- BaSrTi2O6 [P4/mmm], neutral vacant oxygen site (VO) (site 1 of 3), 30-atom supercell, referenced to the pure elements: MACE-MPA-0 (machine-learned potential) defect formation enthalpy ΔH_f 4.87 eV
- Ge3N4 [I-43d], neutral Ge interstitial, 28-atom cell, N-rich: PBEsol defect formation enthalpy ΔH_f 7.56 eV
- IrCo3Si4 [R3], neutral vacant iridium site (VIr), 32-atom supercell, referenced to the pure elements: MACE-MPA-0+D3(BJ) (machine-learned potential) defect formation enthalpy ΔH_f 2.01 eV
- TaMoSSe3 [P3m1], neutral Mo vacancy, 24-atom cell, from the pure elements: PET-OMAD-S (machine-learned potential) (remark: doubtful: it includes the strain energy of another functional's geometry) defect formation enthalpy ΔH_f 5.12 eV
- InGa5As2Sb4 [P3m1], neutral Sb vacancy (site 4 of 4), 36-atom cell, from the pure elements: PET-OMat-S (machine-learned potential) defect formation enthalpy ΔH_f 2.49 eV
- MgTa2O6 [Pmn21], neutral vacant tantalum site (VTa), 36-atom supercell, referenced to the pure elements: PBE (remark: doubtful: it includes the strain energy of another functional's geometry) defect formation enthalpy ΔH_f 17.07 eV
- CaCd2As2 [P-3m1], neutral interstitial cadmium (Cd(i)), 30-atom supercell, referenced to the pure elements: PBE (remark: doubtful) defect formation enthalpy ΔH_f 2.27 eV
- Be5CdO6 [Cm], neutral vacant beryllium site (VBe) (site 1 of 5), 36-atom supercell, referenced to the pure elements: MACE-MPA-0 (machine-learned potential) defect formation enthalpy ΔH_f 6.60 eV
- BiSbSeTe2 [P1], neutral interstitial selenium (Se(i)), 30-atom supercell, referenced to the pure elements: PBE+D3(BJ) defect formation enthalpy ΔH_f 1.33 eV
- Zn3S2Se [R3m], neutral vacant selenium site (VSe), 24-atom supercell, referenced to the pure elements: PBEsol defect formation enthalpy ΔH_f 3.35 eV
- Ga4NP3 [P-4m2], neutral antisite phosphorus on the nitrogen sublattice (PN), 32-atom supercell, referenced to the pure elements: LDA (remark: doubtful: it includes the strain energy of another functional's geometry) defect formation enthalpy ΔH_f -0.43 eV
- GaAl3PAs3 [Pm], neutral Al-on-P antisite, 32-atom cell, from the pure elements: PET-OMat-S (machine-learned potential) defect formation enthalpy ΔH_f 3.47 eV
- Ta2WMoAl12 [Pmmm], neutral vacant aluminum site (VAl) (site 6 of 6), 32-atom supercell, referenced to the pure elements: PBE (remark: doubtful: it includes the strain energy of another functional's geometry) defect formation enthalpy ΔH_f 1.09 eV
- ordered Mg0.75Zn0.25O [Pm-3m], neutral antisite zinc on the magnesium sublattice (ZnMg), 32-atom supercell, referenced to the pure elements: PET-OMat-S (machine-learned potential) defect formation enthalpy ΔH_f 2.82 eV
- Li2VO2 [C2/m], neutral vacant lithium site (Va(Li)), 30-atom supercell, referenced to the pure elements: PBEsol (remark: doubtful: the cells may differ in a second way, such as a distortion that only some of them made, so their differences needn't come from the stated change) defect formation enthalpy ΔH_f -0.56 eV
- ordered In0.125Ga0.875Se [P3m1], neutral vacant selenium site (VSe) (site 1 of 8), 48-atom supercell, referenced to the pure elements: PBE+D3(BJ) defect formation enthalpy ΔH_f 2.94 eV